PBEsol predicts that monoclinic Co₂Au₁₀In₃Sn (Cm) (remark: doubtful: the cell and its end members may not have kept one structure) has an excess enthalpy over a mechanical mixture of Pm CoAu₅In₂ and Pm CoAu₅Sn₂ of 0.827 meV/atom.